Simulation summary

compound  symmetry  method  remark  mixing energy relative to TaVO<sub>5</sub> and NbVO<sub>5</sub> in the P2/m structure [meV per atom]
tantalum niobium vanadium oxide TaNbV<sub>2</sub>O<sub>10</sub>  Pm  PBE+U  doubtful: it includes the strain energy of another functional's geometry  0.083